Calculated properties

## monoclinic HfO₂, Li-Sn pair (Liᵢ–Sn(Hf)), charge -1, atom: Sn with 7 O at 2.07 to 2.66 Å and 1 Li at 2.65 Å, part of the defect
r2SCAN meta-GGA results
net Bader charge on Sn in the ground state: 1.50 e

## Pd₂Si in P6̄2m, vacancy-mediated migration of Sn, on the Pd sublattice, in a pair with one Pd vacancy
r2SCAN meta-GGA results
Bader charge on Sn at the saddle point: 0.63 e
Sn magnetic moment at the saddle point: 0 μB
relaxation volume at the saddle point: 13.9 Å3
shortest Sn-Pd interatomic distance at the saddle point: 2.68 angstrom
shortest Sn-Si interatomic distance at the saddle point: 2.79 angstrom

## Sn_i in amorphous Mo₂C, initially placed in the largest voids and relaxed, averaged over sites
r2SCAN meta-GGA results
remark: a learned potential made the glass
electrons lost by Sn at the lowest-barrier hop's transition state (Bader analysis): 0.11 e
volume of the Bader basin of Sn at the easiest hop's saddle: 18.0 Å3
local moment on the Sn atom at the top of the lowest migration barrier: 0 μB
d_NN(Sn) at the saddle point of the lowest-barrier hop: 2.43 angstrom

## one Sn atom inserted into an a-C:H network containing 36% hydrogen, defect charge 0, ensemble average over cells
r2SCAN meta-GGA results
remark: the glass is a bond-switching model
Bader charge of Sn at the start of migration: 1.07 e
M_tot (initial state of migration): 0.0 μB
distance between Sn and the closest neighboring atom in the initial configuration for migration: 2.19 angstrom
elastic strain energy of the glass network at the start of migration: 3.06 eV

## IrSi in Pnma, vacancy-mediated migration of Sn, replacing silicon, paired with a silicon vacancy, b the shortest and c the longest axis
r2SCAN meta-GGA results
Bader charge on Sn at the saddle point: 0.96 e
Sn magnetic moment at the saddle point: 0 μB
relaxation volume at the saddle point: 6.7 Å3
shortest Sn-Ir interatomic distance at the saddle point: 2.58 angstrom
shortest Sn-Si interatomic distance at the saddle point: 2.80 angstrom

## IrAl in Pm3̄m, substitutional Sn impurity at the Ir site (Sn(Ir))
r2SCAN meta-GGA results
q_Bader(Sn): -0.29 e
μ(Sn): 0 μB
relaxation volume: 10.6 Å3
d_min(Sn-Al): 2.71 angstrom
d_min(Sn-Ir): 2.97 angstrom

## Ti₃SiC₂ in P6₃/mmc, vacancy-mediated migration of Sn, on the Si sublattice, in a pair with one Si vacancy
r2SCAN meta-GGA results
Bader charge on Sn at the saddle point: -0.98 e
Sn magnetic moment at the saddle point: 0.03 μB
relaxation volume at the saddle point: 9.9 Å3
shortest Sn-Ti interatomic distance at the saddle point: 2.58 angstrom
shortest Sn-Si interatomic distance at the saddle point: 2.61 angstrom
shortest Sn-C interatomic distance at the saddle point: 3.26 angstrom